Simulation summary

rev-vdW-DF2 gives the CCHCHC(C)CCHO adsorbate on Ru(0001) (remark: this method missed its lab check) a formation energy relative to CH4(g), H2O(g) and H2(g) of 7.37 eV.